Simulation summary

Na4CoS4 (P-421c) by DFT-r2SCAN → ΔE<sub>f</sub> -0.90 eV atom⁻¹
trigonal bismuth tellurium iodide (#156) by r2SCAN+D4 → ρ 6.57 g/cm^3, decomposition energy (negative if stable) -31 meV per atom; vs experiment: density = 6.91 g/cm³ (experimental density)
orthorhombic RbAgPo (#62) by r2SCAN+rVV10 → volume 32.1 Å³/atom
K4PbO4 (I-4), no spin by DFT-PBE → ρ 3.07 g/cm^3, E<sub>coh</sub> per atom 3.26 eV atom⁻¹
monoclinic Ru<sub>2</sub>SiAs (#11) by DFT-r2SCAN → ΔE<sub>f</sub> -0.46 eV atom⁻¹
anti-NiAs-type niobium(III) nitride by derived from the RPA on formation and cohesion (on PBEsol's orbitals) → RPA-calculated energy of formation per atom of nitrogen -2.38 eV
cubic CsRbPoF<sub>6</sub> (#216) by DFT-r2SCAN → theoretical smallest direct band-gap energy E<sub>g</sub>,dir 5.55 eV
cubic Li<sub>3</sub>Sr<sub>4</sub>Ag (#229) by DFT-PBE → volume 35.1 Å³/atom
orthorhombic NaLiCu<sub>2</sub>S<sub>2</sub> (#26) by DFT-r2SCAN → electronic dielectric permittivity ε<sub>el</sub> (r2SCAN meta-GGA) 5.27
defect chalcopyrite mercury selenogallate by DFT-r2SCAN → electronic dielectric permittivity ε<sub>el</sub> (r2SCAN meta-GGA) 7.61
Li4Fe3VO8 (R-3m), element: Fe by r2SCAN+U+V → average Hubbard interaction ⟨U⟩ by the linear-response (LR) method at the r2SCAN level 4.72 eV, mean linear-response V (metal–ligand, r2SCAN) 0.76 eV
orthorhombic Hf<sub>3</sub>SbN (#63) by DFT-r2SCAN → ΔE<sub>f</sub> -1.08 eV atom⁻¹
hexagonal Ba<sub>3</sub>FeN<sub>3</sub> (#176) by r2SCAN+rVV10 → ΔE<sub>f</sub> -0.80 eV atom⁻¹
monoclinic europium(II) thiosilicate (#11) by r2SCAN+U, with Eu²⁺ and U = 5 eV → bottom of the unoccupied 4f states (r2SCAN+U) 10.6 eV, uppermost filled 4f level position calculated with r2SCAN + Hubbard U 0.4 eV
orthorhombic Hf<sub>2</sub>Os<sub>2</sub>Ir<sub>4</sub>B (#44) by DFT-r2SCAN → ΔE<sub>f</sub> -0.73 eV atom⁻¹
rhombohedral elemental sulfur (#148) by r2SCAN+rVV10 → ρ 2.30 g/cm^3, decomposition energy (negative if stable) 40 meV per atom, E<sub>coh</sub> per atom 3.04 eV atom⁻¹; vs experiment: density = 2.14 g/cm³ (epsilon rhombohedral (S6 rings)); S (Fddd): cohesive energy = 277 kJ/mol
tetragonal BaPdSe<sub>2</sub>S<sub>4</sub> (#84) by r2SCAN+rVV10 → volume 25.4 Å³/atom
orthorhombic LaTeCl (#62) by DFT-PBE → ρ 5.81 g/cm^3, decomposition energy (negative if stable) -5 meV per atom, E<sub>coh</sub> per atom 4.69 eV atom⁻¹
Sr2NiSiO5 (P4/mmm) by DFT-r2SCAN → volume 11.1 Å³/atom
orthorhombic InTh<sub>2</sub>Te<sub>6</sub> (#71) by r2SCAN+rVV10 → net spin moment 0.00 μB per atom
monoclinic MgCrO<sub>2</sub> (#12) by r2SCAN+U → largest atom-resolved magnetic moment 3.00 μ_B, spontaneous magnetization 0.00 T, energy change from FM to the most stable non-FM ordering -164 meV per magnetic atom
orthorhombic Rb<sub>2</sub>Ni<sub>3</sub>Se<sub>4</sub> (#70) by DFT-HSE06 → theoretical bandgap energy 1.82 eV
monoclinic NaCr<sub>2</sub>F<sub>6</sub> (#4) by r2SCAN+U → volume 12.9 Å³/atom
tetragonal RbAgNi<sub>4</sub>Se<sub>4</sub> (#123) by r2SCAN+rVV10 → largest atom-resolved magnetic moment 0.81 μ_B, spontaneous magnetization 0.00 T, magnitude of the spin polarisation P at the Fermi energy 0.0 %, energy change from FM to the most stable non-FM ordering -6 meV per magnetic atom